Computed values

Crystal & Case & Theory & Remark & Shortest bond length W-W [Å] & Longest bond length W-W [Å] & Bond length W-N (to the adsorbate) [Å] \\
\hline
bare W(110) & surface W atom (bonded to 10 W, and to N of the adsorbate; level with the adsorbate-free surface's top heavy atom) beside the adsorbed product of the step aniline → NHPh* + H* (aniline dissociates at a bond to H), coverage 0.88 per nm² & r2SCAN+rVV10 & the product may have lower forms & 2.71 & 3.31 & 2.11 \\